Calculated properties

1. ordered RuAl0.5Ga1.5 (space group No. 5): optB88-vdW (remark: doubtful: it includes the strain energy of another functional's geometry) formation energy -0.43 eV per atom
2. CuBiTe3 (space group No. 36): LDA (remark: doubtful: it includes the strain energy of another functional's geometry) formation energy -0.02 eV per atom
3. Sc3PdAl3Si2 (space group No. 189): OFR2 (remark: doubtful: it includes the strain energy of another functional's geometry) formation energy -0.80 eV per atom
4. lithium hexachloroiridate(IV) (space group No. 148): vdW-DF (remark: doubtful: it includes the strain energy of another functional's geometry) formation energy -1.27 eV per atom
5. Mo8IrRuPt4Ni2 (space group No. 44): PET-OMat-S (machine-learned potential) formation energy -0.10 eV per atom
6. HfSnS4 (space group Imma): PET-MAD-S 1.6+D3(BJ) (machine-learned potential) formation energy -1.21 eV per atom
7. Ta3Nb4 (space group No. 139): PBEsol formation energy 0.00 eV per atom
8. Zr2Mo3Ge4 (space group P21/c): r2SCAN formation energy -0.49 eV per atom
9. ordered Zr0.75Ti0.25O2 (space group No. 65): MACE-MPA-0 (machine-learned potential) formation energy -3.38 eV per atom
10. RbNbI4Cl2 (space group No. 2): AM05 (remark: doubtful: it includes the strain energy of another functional's geometry) formation energy -0.99 eV per atom
11. NbW2Mo8 (space group No. 12): SevenNet-0 (machine-learned potential) formation energy -0.06 eV per atom
12. In2S5 (space group No. 12): SevenNet-l3i5+D3(BJ) (machine-learned potential) formation energy -0.31 eV per atom
13. La6AgIn5 (space group No. 65): r2SCAN formation energy -0.58 eV per atom
14. Fe9Al2In10 (space group No. 5): r2SCAN formation energy 0.07 eV per atom
15. ordered Cd0.5Zn0.5Se0.75Te0.25 (space group No. 6): PBEsol formation energy -0.54 eV per atom
16. FeN2 (space group Pnnm): LDA (remark: doubtful: it includes the strain energy of another functional's geometry) formation energy -0.37 eV per atom
17. ordered MoSe0.5Te1.5 (space group No. 6): HSE06+D3(BJ) (remark: doubtful: it includes the strain energy of another functional's geometry) formation energy -0.37 eV per atom
18. Y3PtAu2In3 (space group P-62m): PBEsol formation energy -0.90 eV per atom
19. La6Ru6ZnCd2 (space group No. 71): PBEsol formation energy -0.17 eV per atom
20. ordered In0.8Al0.2P0.8Sb0.2 (space group No. 8): r²SCAN+D3(BJ) (remark: doubtful: it includes the strain energy of another functional's geometry) formation energy -0.33 eV per atom
21. Mg3PdGa (space group Pmmn): optB88-vdW (remark: doubtful: it includes the strain energy of another functional's geometry) formation energy -0.40 eV per atom
22. ordered Hf0.5Zr0.25Ti0.25Se2 (space group No. 10): rVV10 formation energy -1.23 eV per atom
23. HfZr4Zn (space group No. 123): MS-PBEl (remark: doubtful: it includes the strain energy of another functional's geometry) formation energy -0.07 eV per atom
24. LiBa2Sr2B3N6 (space group Fmmm): HSE06 formation energy -1.11 eV per atom